Q: What does PBEsol give for the band of the O-H stretch of weakly hydrogen-bonded OH bonded to Si (the lower in wavenumber of 2 such; one mode per cell) at the reacting site before the step O-H* + SiH2I2 → O-SiH2I* + HI on α-cristobalite SiO2(101) slab bearing 4.9 single silanols (≡Si-OH) per square nanometer of surface (1.6 nm² cell) (remark: such values missed their lab check in r2SCAN+rVV10)?
A: The harmonic vibrational wavenumber ν̃ is 3493 cm^-1.